Simulation summary

Q: What does PBEsol give for NaLiNb2O6 in R3 (uniaxially strained by +2% along [0001])?
A: The calculated lowest direct bandgap is 3.181 eV.

Task: estimate the PBEsol result for chalcopyrite zinc silicon diarsenide (lattice parameters set to ZnGeAs2 values).
Answer: calculated lowest direct bandgap 0.780 eV
Experiment gives unstrained ZnSiAs2 (chalcopyrite, I-42d) a smallest direct gap of 2.12 eV (300 K, A transition, pseudodirect material).

Q: What does LDA give for ZrHfSiO6 in P2 (+3% uniaxial strain along [010])?
A: The calculated lowest direct bandgap is 4.681 eV.

Task: estimate the GW (G₀W₀@PBE) result for ScAlP2 in P3m1 (lattice parameters set to GaAlP2 values).
Answer: calculated lowest direct bandgap 2.570 eV

Q: What does HSE06 give for a sheet of WMoS4 (+0.75% uniaxial strain along a shortest lattice vector)?
A: The calculated lowest direct bandgap is 2.195 eV.

Q: What does GLLB-SC give for CaPdCl6 in R-3?
A: The calculated lowest direct bandgap is 2.345 eV.

Q: What does PBE give for CdHgZn2S4 in P3m1 ((0001)-plane biaxial strain: -1.2%)?
A: The calculated lowest direct bandgap is 0.686 eV.

Q: What does LDA (VWN) give for GaBNP in P-6m2 (uniaxially strained by +0.8% along [11-20])?
A: The calculated lowest direct bandgap is 0.401 eV.